Simulation summary

[Stillinger-Weber (force field)] wurtzite gallium nitride (P63mc), (0001) biaxial strain, ε∥ = +1%, ε⊥ = 0: energy relative to the unstrained structure = 3.512 meV atom⁻¹, mean in-plane stress (negative in compression) = 4.819 GPa
[PBEsol] ruthenium nickel silicide (RuNiSi4) (R-3m), pressure: 4 GPa: mean atomic volume = 14 Å³ per atom
[LDA] antimony oxysulfide, free-standing 2D crystal, +1.2% in-plane uniaxial strain perpendicular to the shortest lattice vector: theoretical electronic band gap = 1.9 eV
[PBE] SrZrO3 (Pnma), +1.5% biaxial strain in the (001) plane: theoretical electronic band gap = 3.7 eV
[RPBE] lead manganese mercury oxide (Pb2MnHgO4) (P4/mmm) (remark: doubtful: it includes the strain energy of another functional's geometry): formation energy per atom = -1.1 eV atom⁻¹
[PBE] tungsten germanide (WGe) (P-6m2): frequency of the lowest Γ-point optical mode (negative values denote imaginary frequencies) = 212.3 cm⁻¹
[PBEsol] indium gallium nitride (InGaN2) (Cm): harmonic average of the effective mass of holes over crystal directions = 0.161 m_e
[LAK] TiC3O8 (C2/m): theoretical electronic band gap = 0.3 eV
[r²SCAN] gallium indium aluminum nitride (GaInAlN3) (Imm2): harmonic average of the effective mass of holes over crystal directions = 0.559 m_e
[PBE+D3(BJ)] Hf2TiS6 (C2/m): mean atomic volume = 20 Å³ per atom
[Stillinger-Weber (force field)] CdZnSeTe (P3m1): frequency of the lowest Γ-point optical mode (negative values denote imaginary frequencies) = 69.07 cm⁻¹
[PBEsol] BAs, sheet: frequency of the lowest Γ-point optical mode (negative values denote imaginary frequencies) = 173.4 cm⁻¹
[WC] Zn3S2Te (I-4m2): B0 = 65 GPa
[PBE] SnGeSi10 (Cm): a-axis lattice constant = 20.53 angstrom, lattice parameter b = 3.947 angstrom, c = 6.844 angstrom, crystallographic density Dx = 2.998 g cm⁻³, avg. NN distance rNN = 2.380 angstrom, β angle of the conventional unit cell = 109.4 deg
[MACE-MPA-0 (machine-learned potential)] ilmenite-type magnesium metasilicate: formation energy per atom = -2.9 eV atom⁻¹; vs expt.: formation enthalpy = -1490 kJ/mol, or -3.0875 eV/atom (ilmenite, 298 K)
[PBE] W-Mo compound WMo3 (R-3m): mean atomic volume = 16 Å³ per atom
[PBE] SrLa3Co4P4 (P4mm): a-axis lattice constant = 3.846 angstrom, c = 17.32 angstrom
[rSCAN] W-Ru-Pt compound W2RuPt (Pmm2) (remark: doubtful: it includes the strain energy of another functional's geometry): formation energy per atom = -0.1 eV atom⁻¹
[PET-OMAD-S (machine-learned potential)] tantalum titanium nitride (TaTiN) (P31m): B0 = 225 GPa
[PBEsol] Se (Pm-3m), +3.6% biaxial strain in the (001) plane: DOS within ~0.2 eV of EF = 0.538 states/eV per atom, mean in-plane stress (negative in compression) = 5.045 GPa
[r²SCAN+rVV10] Bi4SeS (P-3m1) (remark: doubtful: it includes the strain energy of another functional's geometry): formation energy per atom = -0.2 eV atom⁻¹
[GLLB-SC] cadmium diphosphide (I4122), under +4.5% shear between [110] and [001]: harmonic average of the effective mass of holes over crystal directions = 0.547 m_e
[PBE+D3(BJ)] gallium(II) sulfide, free-standing 2D crystal (remark: doubtful): harmonic average of the effective mass of holes over crystal directions = 3.015 m_e
[PBEsol] TaWS4, sheet, +1.5% biaxial strain in its plane: DOS within ~0.2 eV of EF = 0.392 states/eV per atom
[HSE06@PBE] sodium carbide (I41/acd): theoretical electronic band gap = 4.6 eV
[PBE] GeSiO4 (Cmmm), under biaxial strain of +1% in the (100) plane: energy relative to the unstrained structure = 3.142 meV atom⁻¹, mean in-plane stress (negative in compression) = 6.052 GPa
[r²SCAN+D3(BJ)] NbNBr (Pmn21): DOS within ~0.2 eV of EF = 0.420 states/eV per atom
[PET-MAD-S 1.6 (machine-learned potential)] Hf4Zr3C3N4 (I4mm): B0 = 215 GPa
[PBEsol] iron indium oxide (Fe2InO4) (R-3m), under biaxial strain of +1.5% in the (0001) plane: a-axis lattice constant = 3.418 angstrom, c = 24.90 angstrom, crystallographic density Dx = 5.743 g cm⁻³, avg. NN distance rNN = 2.013 angstrom, shortest Fe nearest-neighbour distance = 1.977 angstrom, maximum first-shell bond length around iron = 2.147 angstrom; vs expt.: unstrained Fe2InO4 ((1,1)-type, R-3m): a = 3.337 Å
[r²SCAN] hcp ruthenium: a-axis lattice constant = 2.709 angstrom, c = 4.264 angstrom, crystallographic density Dx = 12.39 g cm⁻³, avg. NN distance rNN = 2.644 angstrom; vs expt.: a = 2.7, c = 4.27 Å, density = 12.4 g/cm³ (hcp, 298 K)
[PBEsol] iron cobalt nickel boride (FeCo2NiB4) (Pm), uniaxial [010] strain of +2%: maximum first-shell bond length around cobalt = 2.156 angstrom, mean lateral strain ε_lat = -0.671 %
[WC] GaAl3N4 (P-43m): electron effective mass = 0.46 m_e